DFT results

r2SCAN meta-GGA predicts that orthorhombic Ir6NiGa5 (space group Immm, #71) (remark: doubtful) has a lowest zone-center optical phonon frequency (negative if imaginary) of 79.51 cm⁻¹.
r2SCAN meta-GGA gives monoclinic VSnS4 (space group P21/c, #14) (remark: doubtful) a lowest zone-center optical phonon frequency (negative if imaginary) of 56.85 cm⁻¹.
DFT (PBEsol) predicts that hexagonal Sc3Au2CuZn3 (space group P-62m, #189) has a lowest zone-center optical phonon frequency (negative if imaginary) of 82.51 cm⁻¹.
PET-MAD-S 1.6+D3(BJ) (machine-learned potential) gives In3PAs2 (space group I-4m2) a lowest zone-center optical phonon frequency (negative if imaginary) of 51.19 cm⁻¹.
MACE-MPA-0 (machine-learned potential) gives orthorhombic BeHgZn3Te5 (space group Imm2, #44) a lowest zone-center optical phonon frequency (negative if imaginary) of 25.29 cm⁻¹.
DFT (PBEsol) gives ZrCoZn (space group P-62m) a lowest zone-center optical phonon frequency (negative if imaginary) of 111.4 cm⁻¹.
EAM (force field) predicts that rhombohedral Co2Al3 (space group R-3m, #166) (remark: doubtful: it relaxed to a cell whose proportions differ from the given one's by over 8%) has a lowest zone-center optical phonon frequency (negative if imaginary) of 70.94 cm⁻¹.
PET-OMat-S (machine-learned potential) gives orthorhombic Ta3MoSi2 (space group Fmm2, #42) a lowest zone-center optical phonon frequency (negative if imaginary) of 110.1 cm⁻¹.
PET-OMAD-S (machine-learned potential) gives tetragonal AgAl8 (space group I4/mmm, #139) a lowest zone-center optical phonon frequency (negative if imaginary) of 85.14 cm⁻¹.
MEAM (force field) predicts that tetragonal Pt8Ni (space group I4/mmm, #139) has a lowest zone-center optical phonon frequency (negative if imaginary) of 101.6 cm⁻¹.
DFT (PBEsol) gives trigonal AuSnBi (space group P3m1, #156) a lowest zone-center optical phonon frequency (negative if imaginary) of 81.92 cm⁻¹.
MACE-MPA-0 (machine-learned potential) predicts that tetragonal NbRh5In4 (space group P4/mmm, #123) has a lowest zone-center optical phonon frequency (negative if imaginary) of 46.19 cm⁻¹.